Simulation summary

Calculations on an O atom (bonded to 2 In, 1 Ga and 1 Zn; 3.48 Å from the defect) at an O vacancy holding one H (charge +1; as H on metal; the missing O was bonded to 3 In and 1 Ga; nearest metals Ga at 1.9 Å, In at 2.3 Å, In at 2.4 Å, In at 2.5 Å and In at 3.0 Å) in amorphous InGaZnO4 of low density (5.53 g/cm³) with DFT-r2SCAN (remark: such values missed their lab check; a learned potential made the glass) yield a ¹⁷O QCC (C_Q) of 2.73 MHz and an asymmetry parameter of the nuclear quadrupole interaction of 0.53.